Simulation summary

[HSE06] InGaZnO₄ [P2/m], H–vacancy complex (Hᵢ–v_{Ga}), Ga and Zn ordered in rows, charge -1, spin 1/2, about C1 symmetry, nucleus: In with 6 O at 2.12 to 2.26 Å, 4.76 Å from the atom with the most spin (remark: this charge is never the stable one): quadrupole coupling eQVzz/h of ¹¹⁵In = 185 MHz, field-gradient asymmetry η = 0.55, net spin on the atom (in its Voronoi cell) = 0.000 electrons
[r²SCAN] Ag [Fm-3m], coherent twin boundary on (111), under 2% tensile biaxial strain in the plane (remark: not checked against measurements): fault energy = 12.1 mJ/m²
[r2SCAN ΔSCF on r2SCAN+rVV10 geometries] α-SiO₂(0001) (quartz) with 9.7 geminal Si–OH groups per nm², In atom (bonded to 3 C, and to O of the surface) of intact adsorbed InMe3, areal coverage of 0.70 per square nanometer (remark: not checked against measurements): core-level In 3d5/2 binding-energy shift (relative to In bonded to 3 C in gaseous InMe3) = -1.02 eV, initial-state part of the In 3d5/2 shift (relative to In bonded to 3 C in gaseous InMe3) = -0.22 eV, final-state (screening) part of the In 3d5/2 shift (relative to In bonded to 3 C in gaseous InMe3) = -0.80 eV
[LAK ΔSCF on r2SCAN geometries] a-InGaO (In:Ga = 2:1), O atom (neighbours Ga at 1.79 Å (which has 4 O), Ga at 1.80 Å (4 O); 2.17 Å from the defect) at an O vacancy holding one H (charge +1; as H on metal; the missing O was bonded to 2 In and 1 Ga; nearest metals In at 1.9 Å, In at 2.1 Å, Ga at 2.6 Å, Ga at 3.1 Å and Ga at 3.3 Å) (remark: not checked against measurements; a learned potential made the glass; without the cell's charged background, about 0.2 eV higher per unit of positive charge): core-level O 1s binding-energy shift (relative to its element's mean in the defect-free film) = -0.59 eV
[r2SCAN+rVV10] non-crystalline Si₃N₄ with 4.3 surface NH₂ and 4.3 surface NH per square nanometer, reaction RuO4 → RuO4* (in which the surface's Si-N bond parts) at a full inhibitor layer of butylamine (bound by BuNH2 → C4H11N*; 1.7 per nm²), less one molecule per cell,, surface cell area 1.16 nm² (remark: not checked against measurements; a lower path may exist; from a constrained structure, not a true saddle; its edge-sharing tetrahedra may be unusually reactive; one patch of a glass that a learned potential made; the adsorbed precursor is ionized, so this holds only at about one per cell; the slab has a lower form): activation barrier (from the adsorbed state) = 2.49 eV
[rev-vdW-DF2] SiHCl* on Co/Si-terminated CoSi₂(110): net Bader charge on the adsorbate = 0.07 e, work function change on adsorption (one adsorbate per 1.21 nm²) = 0.14 eV, highest harmonic wavenumber of the adsorbate = 2143 cm-1
[HSE06 on r2SCAN geometries] amorphous In-Ga-Zn oxide (In:Ga:Zn = 5:1:6), O atom (bonded to 1 In, 1 Ga and 1 Zn; to 2 In, 1 Ga and 1 Zn without the defect; 2.68 Å from the defect) at an O vacancy (charge +2; the missing O was bonded to 2 In and 1 Ga; nearest metals In at 2.2 Å, Ga at 2.5 Å, Zn at 3.2 Å, Zn at 3.3 Å and In at 3.3 Å) (remark: such values missed their lab check; a learned potential made the glass; includes a lasting rearrangement of the glass): quadrupole coupling C_Q of ¹⁷O = 4.80 MHz
[r2SCAN+rVV10] Hf₀.₅Zr₀.₅O₂:Y,Ti (antipolar Pbca, Y = 6.25% of cations, Ti = 3.12% of cations, compensating V_O = 1.56% of O sites), relaxed lattice parameters and positions (zero stress), one Zr₁₅Hf₁₄Y₂TiO₆₃ SQS, no configurational averaging: volume per cation site = 33.51 Å³
[ωB97M-V//ωB97X-D3(BJ)] an intermediate of the gas-phase ligand exchange SiBr4 + AlH(CH3)2 → SiHBr3 + Al(CH3)2Br, singlet, with both the old and the new bonds (remark: not checked against measurements): enthalpy at 298 K relative to the separated reactants = -9.2 kJ/mol
[r²SCAN] wurtzite-structure Ga₀.₇₅Sc₀.₂₅N with 12.5% of its cation sites occupied by Gd, zero stress, single Ga₃₀Sc₁₂Gd₆N₄₈ SQS, homogeneous polarization switching via the nonpolar h-BN-like phase: spontaneous polarization (half the charge switched along c) = 108.0 μC/cm²
[r2SCAN+rVV10] Sr on free-standing graphene with a quadruple vacancy formed by removing one C and its three nearest neighbours, at its adsorption site (remark: this method missed its lab check): distance from the sheet's mid-plane = 1.50 Å
[PBE0-D3(BJ)] gas-phase reaction ZnMe(NHtBu) → ZnMe(NH2) + Me2C=CH2 (remark: not checked against measurements): reaction enthalpy at 298 K = 66.6 kJ/mol, reaction entropy at 298 K and 1 bar = 175 J/(mol K)
[PBEsol] wurtzite AlN with Sc on 16.7% of the cation sites, (0001) film at +2% biaxial strain, one quasi-random Al40Sc8N48 cell (remark: not checked against measurements): static permittivity perpendicular to c (at fixed strain) = 9.46, static permittivity along c (at fixed strain) = 12.88
[PBE0-D3(BJ) on r2SCAN+rVV10 geometries] Si₂N₂O (amorphous), reaction Si-O + H2O → Si-OH + H-O of one molecule with one Si-O bond, for one 1.63 Å Si–O bond selected for low transition-state energy, attacked Si coordinated by 3 O and 1 N, leaving O by 2 Si, Si–O–Si angle 120° (remark: barely checked against measurements; a learned potential made the glass; probably about 0.2 eV too low, to judge by coupled cluster on molecules; the attacked bond doesn't fully break): transition-state energy (relative to the free gas and the empty glass) = -0.04 eV, activation barrier (from the molecule's lowest state beside the bond) = 0.54 eV
[PBEsol on rescaled r2SCAN geometries] ZrN [Fm-3m], free-standing 0.81 nm diameter [110] nanowire, 14 atoms per repeat, as Zr7N7 (remark: not checked against measurements): excess energy over the bulk crystal (0 K) = 0.978 eV/atom, excess energy per nominal surface area (0 K) = 2.69 J/m²
[PBEsol + Boltzmann transport with a constant mean free path] SrIn4 [C2/m], r2SCAN structure, axes b < c < a (remark: the same calculation in r2SCAN missed its lab check; the mean Hall coefficient's sign depends on the scattering that is assumed; so anisotropic that a polycrystal's value can lie far from the mean): ordinary weak-field Hall coefficient at 295 K (negative if electron-like) (averaged over directions) = -1.34 ×10⁻¹⁰ m³/C